{"compound": "HgGeSe(100) slab", "space_group": "P2_1/m, monoclinic", "system": "slab thickness = 7.9 Å", "method": "PBEsol", "ionization potential [eV]": 4.63}
{"compound": "Ba5Hf4S13", "space_group": "I4/mmm, tetragonal", "method": "HSE06", "theoretical largest gap near E_F [eV]": 1.421, "theoretical energy gap between occupied and unoccupied states [eV]": 1.421}
{"compound": "ScNi2", "space_group": "Fd-3m", "system": "Mg substituting for Sc, 1 in 8", "method": "PBEsol", "remark": "doubtful: the average over energy may be far from the value at the Fermi level itself, and can even change the other way", "electronic DOS in a window of about ±0.4 eV centered on the Fermi energy [states/eV per atom]": 0.826}
{"compound": "SrPt6Ga4", "space_group": "P-6m2", "system": "neutral Ga vacancy (9-fold site), 33-atom cell", "method": "rev-vdW-DF2", "electronic DOS in a window of about ±0.4 eV centered on the Fermi energy [states/eV per atom]": 0.303}
{"compound": "rock salt magnesium selenide", "space_group": "Fm-3m, cubic", "method": "HSE06", "theoretical largest gap near E_F [eV]": 2.655, "theoretical energy gap between occupied and unoccupied states [eV]": 2.655, "measured": "MgSe (zinc blende, F-43m): band gap = 4.05 eV (300 K)"}
{"compound": "cinnabar-type mercury telluride", "system": "Bi_{Hg} center, site fraction 1/12", "method": "MACE-MPA-0 (machine-learned potential)", "energy of substitution [eV]": -0.06}
{"compound": "TlSe-type In0.5Ga0.5Te", "space_group": "I4/mcm, tetragonal", "system": "P_{In} center, site fraction 1/8", "method": "LDA", "remark": "doubtful: the moment doesn't fit the electron count, so bands are partly filled on this k-mesh", "cell spin magnetic moment [μB]": 1.522, "max. atomic spin moment m_s [μB]": 0.366}
{"compound": "BaSnBi2", "space_group": "Cmcm", "system": "(110) surface, 9.0 Å film", "method": "vdW-DF3-opt2", "theoretical band gap [eV]": 0.00}
{"compound": "Sr3SSe2", "space_group": "P-3m1", "system": "(11-20) surface, 10.8 Å film", "method": "WC", "EA [eV]": 2.29}
{"compound": "V5W4Ru(110) slab", "space_group": "P4/mmm, tetragonal", "system": "slab thickness = 8.6 Å", "method": "AM05", "electronic DOS in a window of about ±0.2 eV centered on the Fermi energy [states/eV per atom]": 0.866}
{"compound": "Fr2VBr6", "space_group": "Fm-3m, cubic", "system": "Ga_{V} center, site fraction 1/4", "method": "PBEsol", "electronic DOS in a window of about ±0.4 eV centered on the Fermi energy [states/eV per atom]": 0.450, "degree of spin polarisation around E_F [%]": 71.28, "cell spin magnetic moment [μB]": 1.999, "max. atomic spin moment m_s [μB]": 0.767}
{"compound": "Hf3Te2", "space_group": "I4/mmm, tetragonal", "system": "substitutional vanadium impurity at the Hf site (10-fold site), site fraction 1/15", "method": "r2SCAN", "remark": "doubtful: it includes the strain energy of another functional's geometry", "energy of substitution [eV]": 0.74}